Relaxed structures from a DFT study of V at the coincidence interface of Cu(111) with N-terminated WC-type TaN(0001)

They can include metastable forms and reference structures, such as a clean host or a free molecule. Learned potentials proposed many of the starting structures, and made any amorphous part.

A periodic cell (Cu83N36Ta27V), relaxed in r2SCAN with the first 30 atoms held:
147
Lattice="7.5849 4.3791 0 -7.5849 4.3791 0 0 0 23.9352" pbc="T T T"
Ta 0.839 1.458 19.832
Ta -1.682 2.921 19.832
Ta 3.375 2.921 19.832
Ta -4.218 4.385 19.832
Ta 0.839 4.386 19.832
Ta 5.896 4.386 19.832
Ta -1.69 5.837 19.832
Ta 3.367 5.837 19.832
Ta 0.846 7.3 19.832
N -3.373 2.922 20.979
N 1.684 2.921 20.979
N -0.844 7.301 20.979
N -0.844 1.462 21.097
N -5.901 4.381 21.088
N -0.844 4.381 21.088
N 4.212 4.381 21.088
N -3.372 5.841 21.097
N 1.684 5.841 21.097
Cu 0.449 0.778 22.65
Cu -0.899 2.923 22.65
Cu 4.158 2.923 22.65
Cu -4.611 5.063 22.65
Cu 0.446 5.063 22.65
Cu 5.502 5.063 22.65
Cu -2.079 5.157 22.65
Cu 2.977 5.157 22.65
Cu 1.63 7.302 22.65
Cu -3.373 2.922 22.855
Cu 1.684 2.921 22.855
Cu -0.844 7.301 22.855
Cu -2.136 2.238 0.843
Cu 2.919 2.239 0.843
Cu 0.361 2.265 0.831
Cu -5.937 4.449 0.767
Cu -0.881 4.449 0.767
Cu 4.176 4.449 0.767
Cu -3.394 4.464 0.824
Cu 1.664 4.465 0.824
Cu 6.72 4.465 0.824
Cu -2.169 6.645 0.83
Cu 0.39 6.617 0.843
Cu 2.889 6.646 0.831
Cu -0.912 1.596 2.892
Cu 1.609 1.593 2.871
Cu -4.713 3.795 2.866
Cu -2.173 3.788 2.869
Cu 0.346 3.794 2.862
Cu 2.885 3.79 2.87
Cu 5.401 3.793 2.865
Cu -3.444 5.976 2.89
Cu -0.922 5.972 2.871
Cu 1.615 5.978 2.89
Cu 4.138 5.973 2.87
Cu 0.356 8.166 2.87
Cu 0.322 0.933 4.929
Cu -3.481 3.127 4.925
Cu -0.945 3.124 4.929
Cu 1.582 3.125 4.926
Cu 4.109 3.124 4.935
Cu -4.743 5.316 4.929
Cu -2.216 5.313 4.931
Cu 0.312 5.316 4.919
Cu 2.845 5.317 4.93
Cu 5.371 5.317 4.923
Cu -0.95 7.502 4.927
Cu 1.581 7.504 4.939
Cu -2.252 2.465 6.978
Cu 0.291 2.451 6.992
Cu 2.81 2.455 7.002
Cu -6.029 4.652 6.985
Cu -3.521 4.661 6.987
Cu -0.987 4.652 6.962
Cu 1.541 4.659 6.967
Cu 4.081 4.652 6.968
Cu 6.606 4.658 6.964
Cu -2.251 6.831 6.998
Cu 0.282 6.835 6.991
Cu 2.81 6.838 7.007
Cu -1.046 1.829 9.036
Cu -2.293 4.015 9.015
Cu 0.229 3.999 8.993
Cu 2.779 4.011 8.988
Cu 5.335 3.996 9.007
Cu 0.254 8.384 9.005
Cu 1.532 1.766 9.101
Cu -4.796 4.004 9.059
Cu -3.577 6.196 9.12
Cu -1.005 6.155 9.055
Cu 1.502 6.18 9.082
Cu 4.053 6.152 9.065
Cu 1.466 3.389 10.923
Cu 0.113 1.166 11.02
Cu -3.547 3.314 11
Cu 4.039 3.46 11.003
Cu -1.014 7.658 10.987
Cu 1.48 7.762 11.043
Cu -1.058 3.379 11.067
Cu -2.326 5.546 11.084
Cu 2.746 5.573 11.115
Cu 0.252 5.505 11.244
Cu 5.305 5.51 11.231
V -4.959 5.715 11.854
N 1.766 2.808 12.75
N -0.812 1.427 12.773
N -3.351 2.895 12.845
N -5.836 4.346 12.762
N 4.234 4.348 12.774
N -0.826 4.352 12.765
N -3.354 5.774 12.774
N 1.712 5.808 12.774
N -0.817 7.266 12.827
Ta 0.847 1.423 14.044
Ta -1.649 2.894 13.998
Ta 3.414 2.904 14.05
Ta 0.869 4.342 14.003
Ta 5.926 4.342 13.996
Ta -1.649 5.804 14.029
Ta 3.383 5.802 14.004
Ta 0.866 7.257 14.024
Ta -4.172 4.316 14.087
N -0.827 1.437 15.502
N -3.348 2.887 15.518
N 1.709 2.888 15.506
N -5.881 4.36 15.522
N -0.819 4.356 15.496
N 4.232 4.359 15.504
N -3.357 5.816 15.525
N 1.699 5.811 15.497
N -0.824 7.275 15.503
Ta 0.854 1.443 16.929
Ta -1.671 2.902 16.923
Ta 3.385 2.904 16.93
Ta -4.199 4.36 16.941
Ta 0.856 4.361 16.918
Ta 5.913 4.363 16.921
Ta -1.671 5.822 16.926
Ta 3.383 5.82 16.925
Ta 0.855 7.281 16.925
N -0.837 1.45 18.344
N -3.361 2.906 18.34
N 1.692 2.91 18.338
N -5.894 4.37 18.347
N -0.835 4.369 18.341
N 4.222 4.371 18.343
N -3.364 5.831 18.349
N 1.692 5.828 18.342
N -0.835 7.29 18.337

A periodic cell (Cu83N36Ta27V, net moment 1.9 μB), relaxed in r2SCAN with the first 30 atoms held:
147
Lattice="7.5849 4.3791 0 -7.5849 4.3791 0 0 0 23.9352" pbc="T T T"
Ta 0.839 1.458 19.832
Ta -1.682 2.921 19.832
Ta 3.375 2.921 19.832
Ta -4.218 4.385 19.832
Ta 0.839 4.386 19.832
Ta 5.896 4.386 19.832
Ta -1.69 5.837 19.832
Ta 3.367 5.837 19.832
Ta 0.846 7.3 19.832
N -3.373 2.922 20.979
N 1.684 2.921 20.979
N -0.844 7.301 20.979
N -0.844 1.462 21.097
N -5.901 4.381 21.088
N -0.844 4.381 21.088
N 4.212 4.381 21.088
N -3.372 5.841 21.097
N 1.684 5.841 21.097
Cu 0.449 0.778 22.65
Cu -0.899 2.923 22.65
Cu 4.158 2.923 22.65
Cu -4.611 5.063 22.65
Cu 0.446 5.063 22.65
Cu 5.502 5.063 22.65
Cu -2.079 5.157 22.65
Cu 2.977 5.157 22.65
Cu 1.63 7.302 22.65
Cu -3.373 2.922 22.855
Cu 1.684 2.921 22.855
Cu -0.844 7.301 22.855
Cu -2.099 2.166 0.838
Cu 0.403 2.193 0.839
Cu 2.959 2.167 0.837
Cu -5.897 4.378 0.773
Cu -3.352 4.394 0.839
Cu -0.84 4.378 0.774
Cu 1.703 4.394 0.838
Cu 4.217 4.377 0.773
Cu 6.76 4.395 0.839
Cu 0.431 6.546 0.837
Cu -2.126 6.572 0.84
Cu 2.931 6.574 0.84
Cu 1.691 1.45 2.88
Cu -0.834 1.459 2.901
Cu -2.091 3.646 2.88
Cu 2.964 3.647 2.879
Cu -4.629 3.652 2.882
Cu 0.427 3.652 2.881
Cu 5.484 3.65 2.883
Cu -3.364 5.837 2.901
Cu -0.836 5.83 2.882
Cu 1.694 5.835 2.901
Cu 4.218 5.829 2.881
Cu 0.435 8.026 2.881
Cu 0.437 0.727 4.947
Cu -3.356 2.914 4.947
Cu -0.826 2.917 4.95
Cu 1.701 2.915 4.945
Cu 4.227 2.917 4.947
Cu -4.621 5.107 4.95
Cu -2.097 5.106 4.943
Cu 0.436 5.104 4.947
Cu 2.963 5.103 4.95
Cu 5.496 5.108 4.943
Cu 1.702 7.292 4.943
Cu -0.828 7.294 4.953
Cu -2.077 2.188 7.016
Cu 0.44 2.182 7.017
Cu 2.974 2.186 7.015
Cu -5.881 4.363 6.986
Cu -3.359 4.381 7.015
Cu -0.834 4.382 6.987
Cu 1.702 4.377 7.015
Cu 4.245 4.381 6.986
Cu 6.765 4.384 7.014
Cu -2.098 6.562 7.015
Cu 0.448 6.557 7.014
Cu 2.967 6.555 7.016
Cu 1.718 1.422 9.046
Cu 0.409 3.652 9.048
Cu 2.995 3.671 9.044
Cu -0.808 1.467 9.133
Cu -4.636 3.629 9.061
Cu -2.089 3.672 9.06
Cu 5.495 3.652 9.056
Cu -3.365 5.839 9.132
Cu -0.824 5.826 9.057
Cu 1.713 5.818 9.132
Cu 4.261 5.824 9.06
Cu 0.451 8.024 9.056
Cu -3.351 2.915 10.989
Cu -0.823 7.294 10.986
V 1.71 2.914 11.085
Cu 0.448 0.728 11.168
Cu -0.891 2.923 11.196
Cu 4.23 2.917 11.168
Cu -4.586 5.039 11.195
Cu 0.444 5.098 11.17
Cu 5.534 5.068 11.185
Cu -2.071 5.152 11.184
Cu 3.013 5.161 11.194
Cu 1.656 7.282 11.184
N -0.854 1.47 12.758
N -5.884 4.373 12.75
N -0.858 4.375 12.751
N 4.215 4.4 12.75
N -3.372 5.829 12.757
N 1.697 5.847 12.757
N -3.372 2.923 12.865
N 1.684 2.922 12.863
N -0.844 7.302 12.864
Ta 0.834 1.444 14.025
Ta -1.677 2.921 14.011
Ta 3.391 2.924 14.024
Ta -4.217 4.389 14.011
Ta 0.832 4.398 14.026
Ta 5.901 4.378 14.015
Ta -1.684 5.844 14.015
Ta 3.366 5.835 14.011
Ta 0.84 7.301 14.014
N -0.84 1.46 15.502
N -3.372 2.922 15.506
N 1.685 2.922 15.507
N -5.902 4.382 15.501
N -0.841 4.383 15.501
N 4.214 4.379 15.501
N -3.371 5.845 15.502
N 1.682 5.84 15.502
N -0.843 7.301 15.514
Ta 0.843 1.463 16.924
Ta -1.687 2.922 16.923
Ta 3.369 2.922 16.924
Ta -4.214 4.381 16.923
Ta 0.842 4.38 16.924
Ta 5.899 4.381 16.924
Ta -1.686 5.842 16.924
Ta 3.37 5.841 16.923
Ta 0.841 7.301 16.924
N -0.844 1.463 18.344
N -3.372 2.921 18.336
N 1.685 2.922 18.338
N -5.9 4.382 18.342
N -0.844 4.381 18.343
N 4.212 4.382 18.342
N -3.373 5.841 18.343
N 1.685 5.841 18.343
N -0.844 7.301 18.337

A periodic cell (Cu83N36Ta27V, net moment 3 μB), relaxed in r2SCAN with the first 30 atoms held:
147
Lattice="7.5849 4.3791 0 -7.5849 4.3791 0 0 0 23.9352" pbc="T T T"
Ta 0.839 1.458 19.832
Ta -1.682 2.921 19.832
Ta 3.375 2.921 19.832
Ta -4.218 4.385 19.832
Ta 0.839 4.386 19.832
Ta 5.896 4.386 19.832
Ta -1.69 5.837 19.832
Ta 3.367 5.837 19.832
Ta 0.846 7.3 19.832
N -3.373 2.922 20.979
N 1.684 2.921 20.979
N -0.844 7.301 20.979
N -0.844 1.462 21.097
N -5.901 4.381 21.088
N -0.844 4.381 21.088
N 4.212 4.381 21.088
N -3.372 5.841 21.097
N 1.684 5.841 21.097
Cu 0.449 0.778 22.65
Cu -0.899 2.923 22.65
Cu 4.158 2.923 22.65
Cu -4.611 5.063 22.65
Cu 0.446 5.063 22.65
Cu 5.502 5.063 22.65
Cu -2.079 5.157 22.65
Cu 2.977 5.157 22.65
Cu 1.63 7.302 22.65
Cu -3.373 2.922 22.855
Cu 1.684 2.921 22.855
Cu -0.844 7.301 22.855
Cu -2.103 2.17 0.837
Cu 0.399 2.197 0.837
Cu 2.954 2.169 0.837
Cu -5.902 4.381 0.771
Cu -3.357 4.397 0.837
Cu -0.844 4.379 0.771
Cu 1.699 4.397 0.837
Cu 4.213 4.381 0.771
Cu 6.756 4.396 0.837
Cu 0.426 6.549 0.837
Cu -2.13 6.576 0.838
Cu 2.927 6.576 0.838
Cu -0.844 1.463 2.893
Cu 1.683 1.457 2.879
Cu -4.643 3.66 2.874
Cu -2.103 3.653 2.878
Cu 0.42 3.657 2.879
Cu 2.961 3.655 2.873
Cu 5.475 3.655 2.88
Cu -3.372 5.842 2.903
Cu -0.847 5.83 2.874
Cu 1.684 5.842 2.904
Cu 4.209 5.836 2.879
Cu 0.427 8.029 2.877
Cu 0.423 0.734 4.935
Cu -3.38 2.931 4.933
Cu -0.839 2.925 4.934
Cu 1.702 2.93 4.932
Cu 0.423 5.109 4.949
Cu 2.956 5.115 4.949
Cu 5.48 5.114 4.936
Cu -0.839 7.288 4.933
Cu 1.685 7.306 4.949
Cu 4.221 2.927 4.95
Cu -4.637 5.116 4.95
Cu -2.105 5.109 4.95
Cu -2.114 2.205 6.982
Cu 0.441 2.201 6.981
Cu 2.968 2.202 7.016
Cu -5.906 4.391 7.002
Cu -3.38 4.393 7.016
Cu -0.839 4.373 7.002
Cu 1.698 4.393 7.013
Cu 4.228 4.391 7.002
Cu 6.744 4.368 6.982
Cu -2.104 6.559 7.017
Cu 0.429 6.562 7.013
Cu 2.942 6.577 7.014
Cu 1.728 1.449 9.067
V -0.84 1.464 9.094
Cu 5.447 3.629 9.067
Cu -4.65 3.65 9.07
Cu -2.108 3.696 9.066
Cu 0.42 3.677 9.061
Cu 2.959 3.672 9.07
Cu -3.367 5.844 9.128
Cu -0.826 5.83 9.07
Cu 1.689 5.844 9.125
Cu 4.199 5.828 9.061
Cu 0.448 8.026 9.06
Cu -3.35 2.91 10.988
Cu 1.666 2.916 10.989
Cu -0.837 7.328 10.988
Cu 0.46 0.773 11.216
Cu -0.891 2.936 11.216
Cu 4.144 2.916 11.197
Cu -4.589 5.056 11.197
Cu 0.451 5.082 11.194
Cu 5.495 5.064 11.217
Cu -2.074 5.181 11.196
Cu 2.968 5.152 11.194
Cu 1.647 7.297 11.195
N -0.844 1.464 12.765
N -5.896 4.384 12.758
N -0.845 4.386 12.758
N 4.212 4.38 12.758
N -3.372 5.843 12.764
N 1.685 5.843 12.76
N -3.373 2.926 12.868
N 1.688 2.922 12.869
N -0.846 7.3 12.868
Ta 0.842 1.458 14.018
Ta -1.682 2.924 14.018
Ta 3.375 2.922 14.019
Ta -4.215 4.386 14.019
Ta 0.84 4.385 14.015
Ta 5.896 4.384 14.018
Ta -1.689 5.838 14.019
Ta 3.369 5.838 14.015
Ta 0.846 7.303 14.015
N -0.844 1.462 15.507
N -3.372 2.922 15.511
N 1.685 2.922 15.511
N -5.9 4.381 15.505
N -0.843 4.382 15.505
N 4.212 4.382 15.505
N -3.372 5.841 15.507
N 1.685 5.842 15.505
N -0.843 7.301 15.511
Ta 0.842 1.463 16.925
Ta -1.687 2.922 16.925
Ta 3.37 2.922 16.925
Ta -4.215 4.381 16.925
Ta 0.842 4.382 16.924
Ta 5.899 4.382 16.925
Ta -1.686 5.842 16.925
Ta 3.37 5.842 16.924
Ta 0.842 7.301 16.924
N -0.844 1.462 18.345
N -3.372 2.922 18.338
N 1.684 2.921 18.338
N -5.901 4.381 18.343
N -0.844 4.381 18.343
N 4.213 4.382 18.343
N -3.372 5.841 18.344
N 1.685 5.841 18.344
N -0.844 7.301 18.338

A slab (Cu84N36Ta27V, net moment 0.3 μB), relaxed in r2SCAN with the first 30 atoms held:
148
Lattice="7.5849 4.3791 0 -7.5849 4.3791 0 0 0 35.15" pbc="T T F"
Ta 0.838 1.462 13.418
Ta -1.683 2.925 13.418
Ta 3.374 2.925 13.418
Ta -4.218 4.389 13.418
Ta 0.839 4.39 13.418
Ta 5.895 4.39 13.418
Ta -1.69 5.841 13.418
Ta 3.366 5.841 13.418
Ta 0.846 7.304 13.418
N -3.373 2.926 14.565
N 1.684 2.925 14.565
N -0.845 7.305 14.565
N -0.845 1.466 14.683
N -5.901 4.385 14.675
N -0.845 4.385 14.675
N 4.212 4.385 14.675
N -3.373 5.845 14.683
N 1.684 5.845 14.683
Cu 0.448 0.782 16.236
Cu -0.899 2.927 16.236
Cu 4.157 2.927 16.236
Cu -4.612 5.067 16.236
Cu 0.445 5.067 16.236
Cu 5.502 5.067 16.236
Cu -2.08 5.161 16.236
Cu 2.977 5.161 16.236
Cu 1.629 7.306 16.236
Cu -3.373 2.926 16.441
Cu 1.684 2.925 16.441
Cu -0.845 7.305 16.441
V -0.002 0.006 5.541
N -0.816 1.415 6.35
N -5.961 4.386 6.35
N -0.816 7.356 6.35
N -3.39 2.897 6.457
N 1.673 2.908 6.48
N -0.812 4.386 6.457
N 4.232 4.386 6.48
N -3.39 5.875 6.456
N 1.672 5.864 6.48
Ta 3.376 2.913 7.481
Ta 0.826 4.385 7.481
Ta 3.376 5.858 7.481
Ta 0.86 1.5 7.636
Ta -1.697 2.942 7.554
Ta -4.196 4.385 7.554
Ta 5.857 4.386 7.636
Ta -1.697 5.828 7.554
Ta 0.86 7.271 7.636
N -0.843 1.464 9.091
N -3.367 2.937 9.102
N 1.68 2.919 9.115
N -5.904 4.385 9.091
N -0.858 4.385 9.102
N 4.22 4.385 9.115
N -3.367 5.834 9.102
N 1.68 5.852 9.115
N -0.844 7.307 9.091
Ta 0.842 1.467 10.518
Ta -1.689 2.927 10.502
Ta 3.369 2.925 10.502
Ta -4.214 4.385 10.502
Ta 0.84 4.385 10.502
Ta 5.896 4.385 10.518
Ta -1.688 5.844 10.502
Ta 3.37 5.846 10.502
Ta 0.841 7.304 10.518
N -0.845 1.466 11.936
N -3.374 2.924 11.922
N 1.686 2.929 11.924
N -5.901 4.385 11.935
N -0.843 4.385 11.927
N 4.208 4.385 11.929
N -3.374 5.847 11.928
N 1.686 5.841 11.93
N -0.845 7.305 11.929
Cu -5.903 4.384 18.298
Cu -0.846 4.384 18.298
Cu 4.211 4.384 18.298
Cu -2.104 2.175 18.366
Cu 0.397 2.2 18.365
Cu 2.953 2.175 18.366
Cu -3.359 4.401 18.365
Cu 1.698 4.401 18.365
Cu 6.754 4.401 18.365
Cu -2.131 6.579 18.365
Cu 0.425 6.554 18.366
Cu 2.926 6.579 18.365
Cu -0.847 1.465 20.435
Cu 1.679 1.457 20.411
Cu -4.643 3.66 20.411
Cu -2.103 3.656 20.411
Cu 0.414 3.66 20.411
Cu 2.953 3.656 20.411
Cu 5.47 3.66 20.411
Cu -3.375 5.845 20.435
Cu -0.85 5.837 20.411
Cu 1.682 5.845 20.435
Cu 4.207 5.836 20.411
Cu 0.425 8.035 20.411
Cu 0.419 0.735 22.486
Cu -3.374 2.925 22.473
Cu -0.845 2.927 22.486
Cu 1.683 2.925 22.474
Cu 4.211 2.927 22.486
Cu -4.64 5.114 22.486
Cu -2.109 5.114 22.486
Cu 0.417 5.114 22.486
Cu 2.947 5.114 22.486
Cu 5.473 5.114 22.486
Cu -0.845 7.304 22.474
Cu 1.683 7.306 22.486
Cu -2.111 2.195 24.548
Cu 0.419 2.196 24.549
Cu 2.946 2.195 24.548
Cu -3.374 4.384 24.548
Cu 1.683 4.384 24.548
Cu 6.739 4.384 24.549
Cu -2.109 6.575 24.549
Cu 0.418 6.574 24.548
Cu 2.948 6.575 24.549
Cu -5.903 4.385 24.551
Cu -0.846 4.385 24.551
Cu 4.211 4.385 24.551
Cu -0.844 1.466 26.608
Cu 1.684 1.466 26.609
Cu -4.636 3.656 26.609
Cu -2.108 3.656 26.609
Cu 0.42 3.656 26.609
Cu 2.948 3.656 26.609
Cu 5.477 3.656 26.609
Cu -3.372 5.846 26.608
Cu -0.844 5.845 26.609
Cu 1.684 5.846 26.608
Cu 4.212 5.845 26.609
Cu 0.42 8.035 26.609
Cu 0.419 0.736 28.65
Cu -3.373 2.925 28.65
Cu -0.845 2.925 28.651
Cu 1.683 2.925 28.65
Cu 4.211 2.925 28.651
Cu -4.638 5.115 28.65
Cu -2.11 5.115 28.65
Cu 0.419 5.115 28.65
Cu 2.947 5.115 28.65
Cu 5.475 5.115 28.65
Cu -0.845 7.304 28.65
Cu 1.683 7.304 28.651

A slab (Cu83N36Ta27V, net moment 2.7 μB), relaxed in r2SCAN with the first 30 atoms held:
147
Lattice="7.5849 4.3791 0 -7.5849 4.3791 0 0 0 35.15" pbc="T T F"
Ta 0.838 1.462 13.418
Ta -1.683 2.925 13.418
Ta 3.374 2.925 13.418
Ta -4.218 4.389 13.418
Ta 0.839 4.39 13.418
Ta 5.895 4.39 13.418
Ta -1.69 5.841 13.418
Ta 3.366 5.841 13.418
Ta 0.846 7.304 13.418
N -3.373 2.926 14.565
N 1.684 2.925 14.565
N -0.845 7.305 14.565
N -0.845 1.466 14.683
N -5.901 4.385 14.675
N -0.845 4.385 14.675
N 4.212 4.385 14.675
N -3.373 5.845 14.683
N 1.684 5.845 14.683
Cu 0.448 0.782 16.236
Cu -0.899 2.927 16.236
Cu 4.157 2.927 16.236
Cu -4.612 5.067 16.236
Cu 0.445 5.067 16.236
Cu 5.502 5.067 16.236
Cu -2.08 5.161 16.236
Cu 2.977 5.161 16.236
Cu 1.629 7.306 16.236
Cu -3.373 2.926 16.441
Cu 1.684 2.925 16.441
Cu -0.845 7.305 16.441
N -0.844 1.464 6.496
N -3.372 2.924 6.496
N 1.685 2.924 6.496
N -5.9 4.383 6.496
N -0.844 4.383 6.495
N 4.213 4.383 6.496
N -3.372 5.843 6.495
N 1.685 5.843 6.495
N -0.844 7.303 6.496
Ta 0.84 1.467 7.539
Ta -1.688 2.926 7.539
Ta 3.368 2.926 7.539
Ta -4.216 4.386 7.539
Ta 0.84 4.386 7.539
Ta 5.896 4.386 7.539
Ta -1.688 5.846 7.539
Ta 3.368 5.846 7.539
Ta 0.84 7.306 7.539
N -0.845 1.466 9.103
N -3.373 2.926 9.104
N 1.683 2.926 9.104
N -5.902 4.386 9.104
N -0.845 4.385 9.103
N 4.211 4.386 9.103
N -3.374 5.845 9.103
N 1.683 5.845 9.103
N -0.845 7.305 9.104
Ta 0.841 1.466 10.509
Ta -1.688 2.925 10.509
Ta 3.369 2.925 10.51
Ta -4.216 4.385 10.51
Ta 0.841 4.385 10.509
Ta 5.897 4.385 10.509
Ta -1.687 5.845 10.509
Ta 3.369 5.845 10.509
Ta 0.84 7.305 10.509
N -0.845 1.466 11.931
N -3.373 2.925 11.925
N 1.684 2.925 11.925
N -5.901 4.385 11.931
N -0.844 4.385 11.931
N 4.212 4.385 11.93
N -3.373 5.845 11.932
N 1.683 5.845 11.931
N -0.845 7.305 11.925
Cu -5.9 4.384 18.299
Cu -0.845 4.384 18.299
Cu 4.212 4.383 18.299
Cu -2.101 2.175 18.365
Cu 0.399 2.199 18.366
Cu 2.953 2.175 18.365
Cu -3.357 4.4 18.366
Cu 1.7 4.4 18.366
Cu 6.755 4.401 18.366
Cu -2.129 6.578 18.366
Cu 0.426 6.552 18.364
Cu 2.927 6.578 18.366
Cu -0.844 1.464 20.437
Cu 1.681 1.456 20.412
Cu -4.641 3.659 20.413
Cu -2.101 3.655 20.413
Cu 0.416 3.659 20.41
Cu 2.956 3.655 20.412
Cu 5.473 3.658 20.414
Cu -3.376 5.845 20.433
Cu -0.847 5.835 20.412
Cu 1.684 5.844 20.436
Cu 4.213 5.838 20.41
Cu 0.427 8.03 20.408
Cu 0.425 0.728 22.481
Cu -3.365 2.926 22.477
Cu -0.84 2.927 22.486
Cu 1.687 2.925 22.473
Cu 4.213 2.929 22.49
Cu -4.637 5.115 22.49
Cu -2.109 5.117 22.481
Cu 0.422 5.112 22.486
Cu 2.958 5.117 22.48
Cu 5.482 5.115 22.49
Cu -0.84 7.3 22.477
Cu 1.689 7.302 22.489
Cu 0.425 2.186 24.545
Cu -3.374 4.388 24.549
Cu -0.849 4.388 24.548
Cu 1.697 4.387 24.545
Cu 6.747 4.375 24.549
Cu -2.111 6.575 24.548
Cu 2.96 6.576 24.549
Cu -2.097 2.199 24.56
Cu 2.943 2.199 24.558
Cu -5.9 4.376 24.55
Cu 4.221 4.389 24.551
Cu 0.423 6.564 24.557
Cu -0.858 1.441 26.621
Cu 1.707 1.44 26.621
Cu -2.133 3.65 26.623
Cu -4.631 3.653 26.608
Cu 2.982 3.651 26.622
Cu 5.482 3.654 26.608
Cu -3.366 5.843 26.613
Cu 4.216 5.843 26.616
Cu -0.851 5.871 26.621
Cu 1.701 5.87 26.62
Cu 0.425 8.034 26.614
V 0.424 3.653 26.699
Cu 0.424 0.743 28.654
Cu -3.384 2.911 28.665
Cu -0.86 2.912 28.739
Cu 1.708 2.911 28.737
Cu 4.232 2.912 28.663
Cu -4.615 5.105 28.662
Cu -2.096 5.108 28.654
Cu 0.423 5.135 28.737
Cu 2.944 5.108 28.656
Cu 5.462 5.105 28.664
Cu -0.838 7.322 28.662
Cu 1.686 7.322 28.663

A slab (Cu83N36Ta27V, net moment 0.3 μB), relaxed in r2SCAN with the first 30 atoms held:
147
Lattice="7.5849 4.3791 0 -7.5849 4.3791 0 0 0 35.15" pbc="T T F"
Ta 0.838 1.462 13.418
Ta -1.683 2.925 13.418
Ta 3.374 2.925 13.418
Ta -4.218 4.389 13.418
Ta 0.839 4.39 13.418
Ta 5.895 4.39 13.418
Ta -1.69 5.841 13.418
Ta 3.366 5.841 13.418
Ta 0.846 7.304 13.418
N -3.373 2.926 14.565
N 1.684 2.925 14.565
N -0.845 7.305 14.565
N -0.845 1.466 14.683
N -5.901 4.385 14.675
N -0.845 4.385 14.675
N 4.212 4.385 14.675
N -3.373 5.845 14.683
N 1.684 5.845 14.683
Cu 0.448 0.782 16.236
Cu -0.899 2.927 16.236
Cu 4.157 2.927 16.236
Cu -4.612 5.067 16.236
Cu 0.445 5.067 16.236
Cu 5.502 5.067 16.236
Cu -2.08 5.161 16.236
Cu 2.977 5.161 16.236
Cu 1.629 7.306 16.236
Cu -3.373 2.926 16.441
Cu 1.684 2.925 16.441
Cu -0.845 7.305 16.441
V 2.526 1.467 5.541
N -5.873 4.437 6.35
N -3.432 5.846 6.35
N 1.712 2.875 6.35
N -0.824 1.467 6.479
N -3.384 2.945 6.48
N -0.862 4.357 6.457
N 4.201 4.368 6.48
N 1.717 5.846 6.457
N -0.862 7.335 6.456
Ta -1.68 2.939 7.481
Ta 5.904 4.373 7.48
Ta 3.354 5.845 7.481
Ta 0.801 1.466 7.636
Ta 3.389 2.96 7.636
Ta -4.196 4.352 7.636
Ta 0.831 4.402 7.555
Ta -1.668 5.845 7.554
Ta 0.831 7.288 7.554
N -0.837 1.466 9.115
N -3.377 2.933 9.115
N 1.685 2.924 9.091
N -5.9 4.387 9.091
N -0.838 4.396 9.102
N 4.208 4.378 9.115
N -3.376 5.845 9.091
N 1.671 5.845 9.102
N -0.838 7.294 9.102
Ta 0.839 1.466 10.518
Ta -1.688 2.926 10.502
Ta 3.369 2.927 10.518
Ta -4.215 4.384 10.518
Ta 0.84 4.387 10.502
Ta 5.898 4.385 10.502
Ta -1.685 5.845 10.502
Ta 3.369 5.845 10.502
Ta 0.84 7.303 10.502
N -0.849 1.466 11.93
N -3.371 2.922 11.924
N 1.683 2.926 11.929
N -5.902 4.385 11.935
N -0.846 4.384 11.927
N 4.214 4.389 11.929
N -3.373 5.845 11.936
N 1.685 5.845 11.928
N -0.846 7.306 11.922
Cu -5.903 4.385 18.299
Cu -0.846 4.384 18.298
Cu 4.211 4.385 18.297
Cu -2.103 2.175 18.365
Cu 0.398 2.2 18.366
Cu 2.953 2.175 18.366
Cu -3.359 4.401 18.366
Cu 1.698 4.401 18.364
Cu 6.754 4.4 18.365
Cu -2.131 6.579 18.366
Cu 0.424 6.554 18.365
Cu 2.926 6.58 18.365
Cu -0.845 1.465 20.434
Cu 1.681 1.458 20.414
Cu -4.642 3.662 20.414
Cu -2.102 3.656 20.412
Cu 0.416 3.66 20.411
Cu 2.954 3.657 20.412
Cu 5.47 3.661 20.411
Cu -3.375 5.845 20.438
Cu -0.849 5.836 20.411
Cu 1.682 5.846 20.434
Cu 4.209 5.839 20.411
Cu 0.425 8.035 20.411
Cu 0.422 0.734 22.488
Cu -3.371 2.927 22.476
Cu -0.841 2.927 22.483
Cu 1.686 2.926 22.476
Cu 4.211 2.928 22.488
Cu -4.638 5.115 22.494
Cu -2.109 5.113 22.488
Cu 0.418 5.115 22.484
Cu 2.949 5.118 22.483
Cu 5.475 5.115 22.484
Cu -0.847 7.303 22.47
Cu 1.684 7.31 22.488
Cu -2.104 2.199 24.544
Cu 0.43 2.194 24.548
Cu -0.841 4.383 24.546
Cu 1.689 4.388 24.544
Cu 4.211 4.39 24.546
Cu 6.742 4.382 24.543
Cu -2.112 6.574 24.548
Cu 0.418 6.578 24.543
Cu 2.951 6.585 24.548
Cu 2.949 2.196 24.559
Cu -5.896 4.389 24.561
Cu -3.372 4.387 24.559
Cu -0.839 1.469 26.594
Cu 1.707 1.456 26.646
Cu 2.95 3.648 26.606
Cu -4.634 3.681 26.646
Cu -2.115 3.662 26.606
Cu 0.422 3.654 26.596
Cu 5.479 3.655 26.595
Cu -3.389 5.836 26.642
Cu -0.845 5.848 26.595
Cu 1.688 5.85 26.594
Cu 4.212 5.849 26.596
Cu 0.431 8.042 26.605
Cu 0.396 0.736 28.616
Cu -3.358 2.907 28.619
Cu -0.841 2.926 28.645
Cu 1.674 2.949 28.619
Cu 4.224 2.949 28.616
Cu -2.084 5.114 28.615
Cu 2.949 5.12 28.645
Cu -0.846 7.304 28.642
Cu 1.671 7.286 28.616
Cu 0.421 5.116 28.65
Cu 5.477 5.117 28.65
